## a-In–Ga–Zn–O with cation ratio In:Ga:Zn = 2:1:1, O atom (bonded to 1 In and 2 Zn at 1.89 to 2.06 Å), defect-free, quenched sample 7
HSE06 on r2SCAN geometries results
remark: such values missed their lab check; a learned potential made the glass
quadrupole coupling C_Q of ¹⁷O: 4.08 MHz

## Mo2N [I41/amd], Cu on N's site
PBEsol on r2SCAN geometries results
remark: not checked against measurements; the host's order may not be its lowest; the perfect host can distort, which makes this less sure
solution energy (against bulk Cu and N2): 4.76 eV

## pristine tungsten (110) substrate, C atom (bonded to H, C and S, and to W of the surface; one of 2 alike) of intact adsorbed thiophene, coverage 0.88 per nm²
PBEsol ΔSCF on r2SCAN+rVV10 geometries results
remark: its lab check passed, but had no case like this; at best metastable, as a reacted form is lower
core-level C 1s binding energy (from the Fermi level, calibrated to one measured line): 284.26 eV

## gaseous GeF4, name: germanium tetrafluoride
binary-encounter-Bethe (BEB) theory on Hartree-Fock orbitals with an ωB97M-V threshold results
remark: its ionization threshold is unsure
peak total electron-impact ionization cross section: 6.14 Å²

## a-In–Ga–Zn–O with cation ratio In:Ga:Zn = 1:1:2, Zn atom (with a share of the trapped electrons; neighbours O at 1.93, 2.05 and 2.25 Å; nearest metal Ga at 2.41 Å; 4.02 Å from the defect) at interstitial H (charge -1; as a hydroxyl; nearest metals Zn at 2.3 Å, Zn at 2.3 Å, Ga at 2.5 Å, Ga at 2.8 Å and In at 3.0 Å)
r²SCAN results
remark: such values missed their lab check; a learned potential made the glass; metals trap two of the electrons, and in HSE06 such forms are almost never as stable as charge +1
quadrupole coupling C_Q of ⁶⁷Zn: 29.6 MHz
field-gradient asymmetry η: 0.80

## gas-phase dissociation Mo(iPrCp)H⁻ → MoH⁻ + iPrCp
ωB97M-V//ωB97X-D3(BJ) results
remark: not checked against measurements; a ground state's spin is unsure
dissociation energy at 0 K: 3.41 eV

## a-Al2O3 slab with 7.2 surface OH per nm², MoO2Cl2 adsorbed on a full inhibitor layer of ethanol (bound by EtOH + OH* → C2H5O* + H2O; 5.4 per nm²), 1.11 nm² cell, gas at 10 Pa
transition-state theory on optB88-vdW//r2SCAN+rVV10 results
remark: not checked against measurements; one patch of a glass that a learned potential made; the slab has a lower form; with estimated vibrations
log10 of the equilibrium fractional coverage by the intact molecule, ignoring reactions (400 °C): -7.3

## CH3CH2CHCH2* dissociation to CH3CHCHCH2* + H* at the (211) surface of iridium
r2SCAN+rVV10//rev-vdW-DF2 results
remark: not checked against measurements
reaction energy (each species adsorbed separately): -1.02 eV

## amorphous InGaZnO4 quenched at 3 K/ps, Zn atom (bonded to 4 O at 1.91 to 2.00 Å), defect-free, quenched sample 4
r²SCAN results
remark: such values missed their lab check; a learned potential made the glass; the sign means little, as η is near 1
quadrupole coupling C_Q of ⁶⁷Zn: 16.6 MHz
field-gradient asymmetry η: 0.95

## HfO2:Zr in the polar orthorhombic phase at 75% cation substitution, the dopants filling adjacent (010) cation planes in turn, stress-free, Zr24Hf8O64 cell, uniform polarization reversal with the polar and spacer layers swapping roles
r²SCAN results
remark: not checked against measurements; another path to the same state is lower
switching barrier: 74.5 meV per formula unit

## ZnO [P63mc], interstitial Li at the inversion domain boundary of the type IDB* on (10-10), charge +1
PBEsol on r2SCAN geometries results
remark: not checked against measurements
segregation energy (on the lowest site in the fault, negative if bound): -0.256 eV

## gas-phase dissociative electron attachment e⁻ + Ir(allyl)(CO)2 → Ir(allyl)(CO)⁻ + CO
B2GP-PLYP-D3(BJ)//ωB97X-D3(BJ) results
remark: not checked against measurements
thermochemical threshold energy at 0 K: 1.36 eV

## the reaction BH2OC(CF3)(CHC(CF3)(O))* → hfac* + BH2* on Rh(211), hfac: hexafluoroacetylacetonate
harmonic transition-state theory on optB88-vdW//rev-vdW-DF2 results
remark: the same calculation in rev-vdW-DF2 missed its lab check on barriers
log10 of the forward rate constant in s⁻¹ (200 °C): -0.3
log10 of the forward rate constant in s⁻¹ (300 °C): 2.0
log10 of the forward rate constant in s⁻¹ (400 °C): 3.7
log10 of the backward rate constant in s⁻¹ (300 °C, per site at unit coverages): 3.1
log10 of the reaction probability per collision from the gas (300 °C): 0.0

## reaction NH3* + O* → NH2* + OH* on Al-terminated Al3Ti(110)
optB88-vdW//rev-vdW-DF2 results
remark: the same calculation in rev-vdW-DF2 missed its lab check; the barrier may be too low, as DFT didn't follow the whole path
activation barrier from the separately adsorbed reactants: 1.05 eV

## single Na atom on S-deficient freestanding monolayer 1H-NbS2, one S atom removed from the top surface, where it lands from above, in a periodic sheet of 47 atoms
rev-vdW-DF2 results
work function (on the atom's side): 5.08 eV

## a-In–Ga–Zn–O with cation ratio In:Ga:Zn = 5:1:3, 12 non-hydroxyl O atoms (those within 4 Å of the defect) at interstitial H (charge +1; as a hydroxyl; nearest metals Zn at 2.3 Å, Zn at 2.6 Å, In at 2.6 Å, In at 2.6 Å and Ga at 2.8 Å)
r²SCAN results
remark: not checked against measurements; a learned potential made the glass; without the cell's charged background, about 0.2 eV higher per unit of positive charge
mean initial-state O 1s binding-energy shift (relative to the same atoms without the defect): 0.03 eV

## the reaction BOC(CH3)(CHC(CH3)(O))* → acac* + B* on Ru(10-11), acac: acetylacetonate
optB88-vdW//rev-vdW-DF2 results
remark: the same calculation in rev-vdW-DF2 missed its lab check; the barrier may be too low, as DFT didn't follow the whole path
activation barrier from the adsorbed reactant: 1.11 eV

## the reaction SiCl2OCH3* → CH3O* + SiCl2* on Si-terminated NbSi2(10-12)
rev-vdW-DF2 results
remark: this method missed its lab check
activation barrier from the adsorbed reactant: 0.50 eV

## tetragonal (P42/nmc) ZrO2 with La on 12.5% of the cation sites, Si on 6.25% of the cation sites and compensating vacancies on 3.12% of the O sites, stress-free, one quasi-random Zr26La4Si2O62 cell
GGA-PBEsol results
remark: not checked against measurements; the tetragonal cell is distorted, and is tetragonal only on average
theoretical band gap (counting any defect levels): 3.72 eV

## ScPt2Si [Cmcm], r2SCAN structure, axes a < c < b
r2SCAN with spin–orbit coupling + Boltzmann transport with a constant mean free path results
remark: the same calculation in r2SCAN missed its lab check; a component's sign depends on the scattering that is assumed; so anisotropic that a polycrystal's value can lie far from the mean
ordinary weak-field Hall coefficient at 295 K (negative if electron-like) (field along a): -4.26 ×10⁻¹⁰ m³/C
ordinary weak-field Hall coefficient at 295 K (negative if electron-like) (field along b): 2.69 ×10⁻¹⁰ m³/C
ordinary weak-field Hall coefficient at 295 K (negative if electron-like) (field along c): 2.94 ×10⁻¹⁰ m³/C
ordinary weak-field Hall coefficient at 295 K (negative if electron-like) (averaged over directions): 0.458 ×10⁻¹⁰ m³/C

## bare (010) surface of β-Ga2O3, reaction Ga(acac)* + Hacac(g) → Ga(acac)2* + H* (on O) at a top Ga atom (originally bonded to 3 O), 1.37 nm² cell
ωB97M-V//r2SCAN+rVV10 results
remark: not checked against measurements; a state may be metastable; crowded by its periodic images; the surface is metastable, as it has a lower form
reaction energy of the ligand's uptake: -2.94 eV

## gas-phase reaction AlMe2Cl(PH3) → AlMe2Cl + PH3
PBE0-D3(BJ) results
Al-P distance to the leaving ligand in the reactant: 2.554 Å
total Wiberg-Mayer bond order to the leaving ligand: 0.49
relaxed force constant of the bond that breaks: 52 N/m
Bader charge on the leaving ligand in the reactant: 0.03 e
electronic dissociation energy to unrelaxed fragments: 81 kJ/mol

## Cu [#225], freestanding 0.25-nm-thick (110)-oriented thin film, 2 atomic layers
PBEsol on rescaled r2SCAN geometries results
density of states at the Fermi level: 0.389 states/(eV atom)

## (101) surface of α-cristobalite SiO2 with 4.9 F/nm², ligand transfer F* + AlCl(CH3)2 → Cl* + AlF(CH3)2, which hands Cl to a top Si atom (originally bonded to 3 O and 1 F), 1.63 nm² cell
HSE06-D3(BJ)//r2SCAN+rVV10 results
remark: r2SCAN+rVV10 missed its lab check on barriers; a higher saddle may lie on the way; the by-product is still bonded; the saddle covers only part of the step
reverse barrier (from the adsorbed products): 0.15 eV

## Mo-substitutional La in freestanding ML 2H-MoS2
HSE results
remark: a lower bound, as the guest's own compounds aren't counted; not checked against measurements
formation energy when neutral (Mo-rich, with La from double-hcp La): 2.87 eV
formation energy when neutral (S-rich, with La from double-hcp La): -0.06 eV

## rock-salt ScAs [Fm-3m], r2SCAN structure
r²SCAN results
product ρλ of resistivity and mean free path (constant mean free path): 52.4 ×10⁻¹⁶ Ω m²

## gas-phase ion-pair formation e⁻ + Hf(NMe2)(OH)3 → Hf(OH)3⁺ + NMe2⁻ + e⁻
ωB97M-V//ωB97X-D3(BJ) results
remark: not checked against measurements
thermochemical threshold energy at 0 K: 9.88 eV

## reaction SOF(g) + e⁻ → SF⁺(g) + O(g) + 2e⁻
B2GP-PLYP-D3(BJ)//ωB97X-D3(BJ) results
remark: not checked against measurements
thermochemical threshold energy at 0 K: 15.35 eV

## amorphous In-Ga-Zn oxide (In:Ga:Zn = 1:1:4), O atom (bonded to 1 In and 2 Zn; to 1 In and 3 Zn without the defect; 3.76 Å from the defect) at interstitial H (charge +1; as a hydroxyl; nearest metals Zn at 2.5 Å, In at 2.6 Å, Ga at 2.7 Å, In at 2.8 Å and Zn at 2.9 Å)
r²SCAN results
remark: such values missed their lab check; a learned potential made the glass
quadrupole coupling C_Q of ¹⁷O: 5.45 MHz
field-gradient asymmetry η: 0.23

## Y3Ni4B4C3 [#139], r2SCAN structure
r2SCAN + Boltzmann transport with a constant mean free path results
remark: not checked against measurements
transverse orbital magnetoresistance Δρ/ρ (averaged over three axes, with field times mean free path at 100 T nm): 3.4 %
transverse orbital magnetoresistance Δρ/ρ (averaged over three axes, with field times mean free path at 1000 T nm): 77 %
longitudinal orbital magnetoresistance Δρ/ρ (averaged over three axes, with field times mean free path at 100 T nm): 1.5 %
longitudinal orbital magnetoresistance Δρ/ρ (averaged over three axes, with field times mean free path at 1000 T nm): 18 %

## TiSi [#62], Si randomly substituted for Ti, 6.2 per 100 lattice sites, or 12% of the Ti sites, atoms at rest, averaged over directions
LDA + Kubo-Greenwood on PBEsol geometries results
remark: not checked against measurements; may be somewhat high, as the method gives the perfect crystal a resistivity too; the host has few or slow carriers, so it may be off severalfold; many defects may have changed form on relaxing
residual resistivity: 160 μΩ cm
residual resistivity per defect concentration: 26 μΩ cm per % of sites

## reaction HBr* → Br* + H* on Si-terminated ZrSi2(021) (axes c < a < b)
rev-vdW-DF2 results
remark: this method missed its lab check; the saddle is mainly another motion than the bond's breaking
activation barrier from the adsorbed reactant: 0.11 eV
energy of the transition state relative to the gas-phase reactant: -0.21 eV